GaTi5Sb2 (I4/mcm, no. 140), (110) surface | r2SCAN | surface energy 1.5 J/m2
HfTm4N5 (I4/m, no. 87) | r2SCAN | bulk modulus 206 GPa
Sc2RuAl3 (P63/mmc), (11-20) surface | PBEsol | surface energy 1.7 J/m2
Al2Mo (Fddd, no. 70), (111) surface | r2SCAN | surface energy 1.7 J/m2
Co3Pb5Si (C2/m) | r2SCAN | energy of formation 0.3 eV/atom
ZnCu3Li2 (R-3m, no. 166), (01-12) surface | r2SCAN | work function 3.8 eV
BiMn2O6 (P-31m) | r2SCAN+rVV10 | bulk modulus 169 GPa
SnAl3Ca2 (R-3m, no. 166), (11-23) surface | r2SCAN | surface energy 0.9 J/m2
Au2Ba3 (R-3, no. 148) | r2SCAN | net moment 0.0 μB/atom
In2ZnGeN4 (Pmn2_1, no. 31) | HSE06 | computed least direct gap 1.74 eV | computed band gap with spin-orbit coupling 1.74 eV
Hg3Ho (P6_3/mmc, no. 194) | r2SCAN (remark: 4f moments left out) | net moment 0.0 μB/atom
Hg3Y5 (P6_3/mcm, no. 193) | r2SCAN+rVV10 (remark: the magnetic order is undecided) | net moment 0.1 μB/atom
CdZn2Se3 (Cc), Bi on Se's site | the study of a defect (r2SCAN+rVV10, along one configuration coordinate) | width of the defect's emission band at half its height, at 300 K 0.30 eV | defect's Huang-Rhys factor 16.0
Ruddlesden-Popper SnBa2O4 | HSE06 | computed band gap 4.4 eV
Sc2Au2Sn (P4/mbm) | r2SCAN+rVV10 | volume 20 Å³/atom
Zn7Cd8NbSi16P32 (I-4, no. 82) | r2SCAN | energy of formation -0.3 eV/atom